crystal	space group	case	method	result
tetragonal Sr₃ScIn₁₂	P4/mmm	neutral Sc_Sr defect (site 2 of 2), 32-atom cell	r²SCAN+SOC	density of states within about 0.4 eV of the Fermi level 0.496 states/eV per atom
orthorhombic ordered W₀.₅Mo₀.₅Rh	Pmm2	neutral V_W defect, 32-atom cell	DFT-HSE06	density of states within about 0.4 eV of the Fermi level 0.663 states/eV per atom
monoclinic ScCu₉In₂	C2/m	neutral Hᵢ defect, 36-atom cell	HSE12s	density of states within about 0.4 eV of the Fermi level 0.362 states/eV per atom
Mg2Au9	P-1	-	DFT-r2SCAN	density of states within about 0.4 eV of the Fermi level 0.262 states/eV per atom
monoclinic Co₅NiAg₂	Cm	neutral V_Co defect (site 2 of 5), 24-atom cell	HSE03	density of states within about 0.4 eV of the Fermi level 0.318 states/eV per atom; spin polarisation near the Fermi level -31.14 %; net spin moment of the cell 30.54 μB; largest spin moment on one atom 2.201 μB
orthorhombic YB₂C	Pbam	-	BEEF-vdW	density of states within about 0.4 eV of the Fermi level 0.208 states/eV per atom
V2RhPt	Cmmm	neutral V-on-Rh antisite, 32-atom cell	DFT-PBEsol	density of states within about 0.4 eV of the Fermi level 0.968 states/eV per atom
tetragonal HfZr₁₂Zn₃	P4/mmm	neutral V_Zr defect (site 2 of 5), 32-atom cell	MGGAC	density of states within about 0.4 eV of the Fermi level 0.943 states/eV per atom